First-principles data

| formula | symmetry | functional | result |
|---|---|---|---|
| Fe2O(BO3) | Pc | r²SCAN+U | distance to the convex hull 0.0 meV/atom; ρ 4.46 g/cm^3 |
| La<sub>12</sub>Co<sub>6</sub>Sb | Im-3 | r²SCAN + SOC | orbital magnetic moment of lanthanum with spins along c -0.002 μB; orbital magnetic moment of cobalt with spins along c 0.037 μB; m<sub>orb</sub>(La) for M ∥ b -0.002 μB; m<sub>orb</sub>(Co) for M ∥ b 0.040 μB |
| ScNiCu | Cmcm | r²SCAN | mean Bader atomic volume of scandium 11.0 Å^3; mean Bader atomic volume of nickel 17.4 Å^3; mean Bader atomic volume of copper 15.2 Å^3 |
| LuScO3 | Pnma | r²SCAN | K/μ 2.05; v<sub>l</sub> 6.33 km/s; transverse speed of sound 3.44 km/s; Debye sound velocity v<sub>D</sub> 3.84 km/s; characteristic Debye temperature Θ 501 K; lower limit of lattice thermal conductivity 1.4 W m-1 K-1 |